DFT results

Compound & Case & Functional & Remark & Polycrystalline bulk modulus in the Hill approximation [GPa] & G$_H$ [GPa] \\
\hline
polar orthorhombic (Pca21) Hf0.5Zr0.5O2 with C on 6.25% of the cation sites & stress-free, one quasi-random Hf15Zr15C2O64 cell & r2SCAN+rVV10 & not checked against measurements & 204 & 99 \\
polar o-HfO$_2$ with 3.12% of the cations replaced by Ce & σ = 0, single SQS configuration, Hf$_{31}$CeO$_{64}$ & HSE06 & not checked against measurements & 220 & 117 \\
tetragonal (P42/nmc) Hf$_{0.5}$Zr$_{0.5}$O$_2$ co-doped with Gd on 12.5% and Ti on 6.25% of the cation sites, with compensating vacancies on 3.12% of the O sites & σ = 0, single SQS configuration, Hf$_{13}$Zr$_{13}$Gd$_4$Ti$_2$O$_{62}$ & r2SCAN+rVV10 & not checked against measurements; the tetragonal cell is distorted, and is tetragonal only on average & 159 & 51 \\
monoclinic (P21/c) HfO2 with Si on 3.12% of the cation sites and Ti on 3.12% of the cation sites & stress-free, one quasi-random Hf30SiTiO64 cell & r2SCAN+rVV10 & not checked against measurements & 191 & 94 \\